Computed values

When KEuBr3 (Cmcm) is calculated with r2SCAN+rVV10 shifted to the HSE06 gap, the optical absorption edge at 1 μm⁻¹ (direct transitions only) is 3.27 eV, the calculated absorption onset energy minus bandgap is 0.05 eV, the optical absorption edge at 10 μm⁻¹ (direct transitions only) is 4.21 eV, the 589 nm absorption coefficient due to k-conserving transitions is 0.00 per μm and the ideal solar cell efficiency for a 0.5 μm thick absorber with direct absorption only is 2.4 %.